Calculated properties

r²SCAN run on CrRu2Ir in Pnma finished: theoretical band gap including spin-orbit coupling = 0.00 eV